Calculated properties

compound & symmetry & case & method & remark & result \\
\hline
C & #227 & Co on C's site at the 90° Shockley partial, Burgers vector 1/6⟨112⟩, line along ⟨110⟩, glide plane (111), core structure: glide set, with the double-period reconstruction, one defect per 10.1 Å of line & HSE06 on r2SCAN geometries & not checked against measurements & (0/-1) transition level above the bulk valence band maximum for the defect in bulk material 3.27 eV; (-1/-2) transition level above the bulk valence band maximum for the defect in bulk material 4.59 eV \\
GaN & #186 & Ca on Ga's site at the threading mixed (a+c) dislocation, b = 1/3⟨11-23⟩, line direction [0001], slip plane (1-100), lowest-energy core found, one defect every 10.4 Å along the line & r2SCAN & not checked against measurements & core-site defect level (0/-1) above bulk Ev 0.91 eV; (0/-1) transition level above the bulk valence band maximum for the defect in bulk material 0.14 eV \\
CSi & #186 & Ge on Si's site at the C core of the Frank partial of vacancy type, 4H, 1/4[0001] Burgers vector, ⟨11-20⟩ line, (0001) fault, lowest core configuration found, one defect per 12.3 Å of dislocation line & r2SCAN & not checked against measurements & core-site defect level (+1/0) above bulk Ev 0.87 eV \\
AsGa & #216 & Cu on Ga's site at the Ga core of the perfect 60° dislocation, Burgers vector 1/2⟨110⟩, line along ⟨110⟩, glide plane (111), core structure: glide set, with a 5/7 ring and a single period, one defect per 16.0 Å of line & r2SCAN & not checked against measurements & core-site defect level (0/-2) above bulk Ev 0.46 eV; (+1/0) transition level above the bulk valence band maximum for the defect in bulk material 0.01 eV; (0/-1) transition level above the bulk valence band maximum for the defect in bulk material 0.12 eV; (-1/-2) transition level above the bulk valence band maximum for the defect in bulk material 0.40 eV \\
InP & #216 & Si on P's site at the In core of the 90° Shockley partial, Burgers vector 1/6⟨112⟩, line along ⟨110⟩, glide plane (111), core structure: glide set, with the double-period reconstruction, one defect per 16.7 Å of line & r2SCAN & not checked against measurements; includes the potential of a charged line, which depends on the cell & core-site defect level (+1/-1) above bulk Ev 0.83 eV \\